r2SCAN+U and HSE06 run on orthorhombic cesium manganate [Pnma] finished: highest longitudinal-optic (LO) polar mode frequency = 941 1/cm
r²SCAN run on NaSm3GeS7 [P63] finished: highest longitudinal-optic (LO) polar mode frequency = 438 1/cm
r2SCAN and r2SCAN+rVV10 run on 3BS (Pb₄O₂(SO₄)(OH)₂) finished: highest longitudinal-optic (LO) polar mode frequency = 3766 1/cm
r²SCAN run on monoclinic MgSc₂F₈ [C2/m] finished: highest longitudinal-optic (LO) polar mode frequency = 736 1/cm
r2SCAN and r2SCAN+rVV10 run on rhombohedral ordered Sr₀.₅Ca₀.₅Te₀.₅Se₀.₅ [R3m] finished: highest longitudinal-optic (LO) polar mode frequency = 235 1/cm
r²SCAN run on monoclinic Sr₂BiSbO₆ [C2/m] finished: highest longitudinal-optic (LO) polar mode frequency = 672 1/cm
r²SCAN run on rhombohedral SrZr₄(AsO₄)₆ [R3̄] finished: highest longitudinal-optic (LO) polar mode frequency = 1024 1/cm
r2SCAN+U and HSE06 run on tetragonal FeGeSbO₆ [P4₂nm] finished: highest longitudinal-optic (LO) polar mode frequency = 784 1/cm
r²SCAN run on monoclinic Mg₃PtO₂(BO₃)₂ [C2/m] finished: highest longitudinal-optic (LO) polar mode frequency = 1504 1/cm
r²SCAN run on antifluorite lithium selenide finished: highest longitudinal-optic (LO) polar mode frequency = 389 1/cm
r2SCAN and r2SCAN+rVV10 run on rhombohedral TlDyS₂ [R3̄m] finished: highest longitudinal-optic (LO) polar mode frequency = 291 1/cm
r2SCAN+U and HSE06 run on rhombohedral NiSn(BO₃)₂ [R3̄] finished: highest longitudinal-optic (LO) polar mode frequency = 1406 1/cm